First-principles data

When HfSe2 [P63/mmc] (at 2 GPa) is calculated with PBE, the density of states within about 0.2 eV of the Fermi level is 0.193 states/eV per atom. When L12 AuCu3 is calculated with LAK, the density of states within about 0.2 eV of the Fermi level is 0.306 states/eV per atom. We ran AM05 on Sc2Pb [P63/mmc] and found that its density of states within about 0.2 eV of the Fermi level is 1.625 states/eV per atom. We ran optB88-vdW on S1 Ta1 Te1 [P-6m2] and found that its density of states within about 0.2 eV of the Fermi level is 1.130 states/eV per atom.